First-principles data

RPBE//r2SCAN+rVV10 run on (110) facet of α-PdCl2, reaction Pd(C2H5)2* → Pd vacancy + Pd(C2H5)2(g) at a top Pd atom (originally bonded to 4 Cl), 1.55 nm² surface cell (remark: not checked against measurements; a state may be metastable) finished: desorption energy of the volatile etch product = 0.37 eV
HSE06-D3(BJ)//r2SCAN+rVV10 run on CrF3(01-12) slab at its fivefold-coordinated site, reaction Cr* + 3 F* → Cr vacancy + CrF3(g) at a top Cr atom (originally bonded to 5 F), 1.27 nm² surface cell (remark: not checked against measurements; includes a rearrangement of the surface) finished: desorption energy of the volatile etch product = 5.77 eV
RPBE//r2SCAN+rVV10 run on F-terminated m-ZrO2(-111) (18.0 F nm⁻²), reaction Zr* + 4 F* → Zr vacancy + ZrF4(g) at a top Zr atom (originally bonded to 6 F; already out on the surface, 6.4 Å from its lattice site), reconstructed surface, 1.33 nm² cell (remark: not checked against measurements; the surface has many rebuilt forms, and lower ones may exist; the surface is metastable, as it has a lower form) finished: desorption energy of the volatile etch product = 0.90 eV
r2SCAN+rVV10 run on six-coordinate site of α-AlF3(01-12), reaction Al(dmae)3* → Al vacancy + Al(dmae)3(g) (dmae = 2-dimethylaminoethoxide) at a top Al atom (originally bonded to 6 F), 1.92 nm² surface cell (remark: not checked against measurements; a state may be metastable) finished: desorption energy of the volatile etch product = 6.53 eV